low-cristobalite SiO₂(101) (single-silanol coverage: 4.9 nm⁻²), band of the Hf-O stretch of OH bonded to Hf (the higher in wavenumber of 2 such; one mode per cell) at the reacting site after the step O-HfCl2(OH)* + H2O → O-HfCl(OH)2* + HCl (earlier: HfCl4 binds at O-H and loses Cl as HCl, then H2O replaces the grafted group's Cl with OH, releasing HCl), 1.6 nm² surface cell
functional: r2SCAN+rVV10
remark: not checked against measurements; the product may have lower forms; less sure, as it couples to atoms that were held
out-of-plane IR intensity per cell: 78 km/mol

amorphous Si₃N₄ with surface NH₂ (4.3 nm⁻²) and NH (4.3 nm⁻²), band of the C-H stretch of CH3 bonded to N (the 2nd highest in wavenumber of 3 such; one mode per cell) at the reacting site after the step N-H* + Hf(NMe2)4 → N-Hf(NMe2)3* + HNMe2, 1.2 nm² surface cell
functional: rev-vdW-DF2
remark: not checked against measurements; one small patch, and a learned potential made the glass; the product may have lower forms
out-of-plane IR intensity per cell: 0.9 km/mol

otherwise H-covered Si(110), band of the bend of SiH bonded to three Si (mixed with the bend of SiH bonded to Ge and two Si; 4 modes per cell) beside the reacting site before the step SiH2Cl2(g) → SiH2Cl* + Cl* (at two bonded surface atoms (bare Si and bare Ge)), 1.3 nm² cell
functional: DFT-PBEsol
remark: not checked against measurements
out-of-plane IR intensity per cell: 2.3 km/mol